Calculated properties

tetragonal intermetallic Zr₄NbAu₃ (P4/mmm, No. 123), Sc_Nb center, 1/4 substitution by DFT-r2SCAN => N(E) within ~0.4 eV of E_F 1.120 states/eV per atom
SnIr2O6 (C2/m) by SevenNet-0 (machine-learned potential) (remark: doubtful: it includes the strain energy of another functional's geometry) => ΔE_f -0.88 eV per atom
monoclinic Cu₂AgNi₃O₆ (copper silver nickel oxide) (C2/m, No. 12) by CHGNet 0.3.0 (machine-learned potential) => Voigt–Reuss–Hill shear modulus 17.38 GPa, Young's modulus (Voigt–Reuss–Hill average) 49.36 GPa, ω_max(Γ) of the simulation cell 535.7 cm⁻¹, mixing energy relative to CuNiO₂ and AgNiO₂ in the R-3m structure 6.329 meV/atom, polycrystalline Poisson's ratio ν (Hill average) 0.420, longitudinal sound velocity v_l (polycrystalline) 4.515 km s⁻¹
tetragonal intermetallic FeCoNi₃ (I4mm, No. 107), (100) surface plane, 6.1 Å thick film by DFT-HSE06 => calculated energy band gap 0.00 eV
B3N2P (I-4m2), (100) surface, 4.2 Å film by r2SCAN+D3(BJ)-ATM => surface formation energy 1.87 J/m2
hexagonal GeSi₂Ti₃Zr₃ (P-62m, No. 189), (10-10) surface plane, 6.1 Å thick film by MGGAC => N(E) within ~0.2 eV of E_F 1.251 states/eV per atom
monoclinic C₃Hf₈N₂ (C2/m, No. 12), neutral V_Hf center (next to 2 C and 1 N), 26-atom host supercell, chemical potentials taken from the elemental phases by PET-OMAD-S (machine-learned potential) => defect formation enthalpy ΔH_f 3.64 eV
rhombohedral KCrTe₂ (potassium chromium telluride) (R-3m, No. 166) by PBEsol+DMFT => max. long-lived d moment (PM state) 3.454 μ_B, largest instantaneous d-shell magnetic moment 3.641 μ_B
Zr3Ta4C7 (P1), neutral C interstitial, 42-atom cell by DFT-HSE06 => N(E) within ~0.4 eV of E_F 0.229 states/eV per atom
cubic intermetallic MgGa₁₂ (Im-3, No. 204), neutral Mg_Ga center, Mg-rich limit, 26-atom supercell by DFT-r2SCAN (remark: doubtful) => defect formation enthalpy ΔH_f -0.37 eV
cubic ordered KTa₀.₅Nb₀.₅O₃ (Fm-3m, No. 225) by SCAN+rVV10 => V/N 12.6 A^3/atom
tetragonal ordered La₂Ni₃PtSi₀.₅Ge₃.₅ (I-42m, No. 121) by DFT-r2SCAN => calculated energy band gap 0.00 eV
cubic ordered Hf₀.₇₅Zr₀.₂₅CoNiZn (P-43m, No. 215) by DFT (LDA) (remark: doubtful: it includes the strain energy of another functional's geometry) => ΔE_f -0.39 eV per atom
tetragonal As₂AuGe (I-42d, No. 122) by DFT-r2SCAN => N(E) within ~0.4 eV of E_F 0.403 states/eV per atom
ThCr2Si2-type Co₂RbSe₂ by DFT-PBEsol (remark: doubtful: it relaxed to a cell whose proportions differ from the given one's by over 8%) => V/N 19.8 A^3/atom
orthorhombic ordered In₀.₂Al₀.₈As₀.₂Sb₀.₈ (Imm2, No. 44) by DFT-HSE06 => calculated energy band gap 1.64 eV